Computed values

crystal, symmetry, case, functional, remark, result
TaYN2O, "Fmmm, No. 69", -, HSE06, doubtful, electron effective mass 0.36 m_0
PbGeBr4, "C2/m, No. 12", -, SCAN+rVV10, -, cell volume per atom 32.0 A^3/atom
YSb2O4Cl, "P4/mmm, No. 123", -, HSE06, -, ΔHf -2.10 eV/atom
HfAg2SO6, "Fm-3m, No. 225", at p = 7.5 GPa, PBEsol, doubtful, directional harmonic mean hole mass ⟨1/mh*⟩⁻¹ 3.024 m_0